Compound & Symmetry & Case & Functional & Remark & ¹¹⁹Sn isotropic hyperfine parameter [MHz] & ¹¹⁹Sn dipolar hyperfine coupling T (A∥ = a_iso + 2T) [MHz] \\
\hline
rutile SnO2 & P42/mnm & Ga on Sn's site next to Ga on Sn's site, charge -1, spin 1/2, about Cs symmetry, nucleus: Sn with 6 O at 2.04 to 2.18 Å, 2.18 Å from the atom with the most spin & r²SCAN on HSE06 geometries & the isotropic part lacks core polarization & 157 & 7.39 \\